{"formula": "RbKPb2P2", "sg": "P3m1", "xc": "r2SCAN+SOC", "average volume per atom [A^3/atom]": 32.2}
{"formula": "CoCu6Al7", "sg": "P2/m", "xc": "HSE", "average volume per atom [A^3/atom]": 12.9}
{"formula": "Al₃Ga₄P₂As₅", "sg": "Imm2", "case": "at p = 1 GPa", "xc": "PET-MAD-S 1.6 (machine-learned potential)", "average volume per atom [A^3/atom]": 21.8}
{"formula": "SnY₄SbS₂", "sg": "P2/m", "xc": "WC", "average volume per atom [A^3/atom]": 24.6}
{"formula": "RuAgF6", "sg": "R-3", "case": "-1.2% uniaxial strain along [0001]", "xc": "HSE", "average volume per atom [A^3/atom]": 17.2}
{"formula": "Fe7Co", "sg": "R-3m", "xc": "BEEF-vdW", "average volume per atom [A^3/atom]": 11.7}
{"formula": "C₄Te₆", "sg": "P2₁/c", "case": "at p = 4 GPa", "xc": "DFT-LDA", "average volume per atom [A^3/atom]": 21.3}
{"formula": "Hg₂PbSeTe₂", "sg": "I4/mmm", "xc": "DFT-LDA", "average volume per atom [A^3/atom]": 26.8}